Simulation summary

According to r²SCAN+rVV10, Ag₄GeSb₃Te₈ in R3̄m has a reflectance (450 nm) of 74 %, a reflectance (550 nm) of 71 %, a reflectance (633 nm) of 63 % and a reflectance (650 nm) of 62 %.